Calculated properties

DFT (r2SCAN) run on Ba3GaO5 (I4/mcm), F substituting for O (14-fold site), 1 in 20 finished: lattice constant a = 7.240 Å, unit cell dimension c = 11.80 Å, average of the 14 shortest interatomic distances from the doping site = 3.064 Å, ΔV/V (per-atom volumes) = 0.031 %
HSE06+D3 run on InGa3Te2Se2 (Cm) finished: lattice constant a = 17.14 Å, lattice constant b = 3.975 Å, unit cell dimension c = 6.898 Å, crystallographic density Dx = 5.259 g/cc, ⟨dNN⟩ = 2.546 Å, conventional unit cell angle β = 98.00 °
DFT (r2SCAN) run on Mo3Ta (P4/mmm, no. 123), Pb-on-Mo substitution (Pb_{Mo}) (site 1 of 4), 1 in 24 finished: lattice constant a = 3.192 Å, unit cell dimension c = 12.87 Å, average of the 8 shortest interatomic distances from the doping site = 2.865 Å, ΔV/V (per-atom volumes) = 1.473 %
DFT (r2SCAN) run on Al9CoMoRu (R3, no. 146), Ni-on-Co substitution (Ni_{Co}), 1 in 4 finished: lattice constant a = 4.867 Å, unit cell dimension c = 25.38 Å, average of the 12 shortest interatomic distances from the doping site = 2.679 Å
DFT (r2SCAN) run on As4GeHg2Sn (I-4, no. 82) finished: lattice constant a = 6.062 Å, unit cell dimension c = 11.75 Å, crystallographic density Dx = 6.864 g/cc, ⟨dNN⟩ = 2.529 Å, mean interatomic distance between arsenic and its 4 nearest neighbouring atoms = 2.601 Å
r2SCAN+D3(BJ) run on NbSe2 (P6_3/mmc, no. 194), Br-on-Se substitution (Br_{Se}) (site 2 of 2), 1 in 32 finished: lattice constant a = 3.468 Å, unit cell dimension c = 25.16 Å, average of the 3 shortest interatomic distances from the doping site = 2.715 Å, ΔV/V (per-atom volumes) = 0.510 %
DFT (r2SCAN) run on Sc3Te4 (Cmmm, no. 65), La-on-Sc substitution (La_{Sc}) (site 1 of 2), 1 in 12 finished: lattice constant a = 8.383 Å, lattice constant b = 11.62 Å, unit cell dimension c = 4.182 Å, average of the 6 shortest interatomic distances from the doping site = 3.166 Å, ΔV/V (per-atom volumes) = 1.901 %
DFT (r2SCAN) run on Cu2GeS3 (Cm, no. 8) finished: lattice constant a = 6.472 Å, lattice constant b = 11.11 Å, unit cell dimension c = 3.748 Å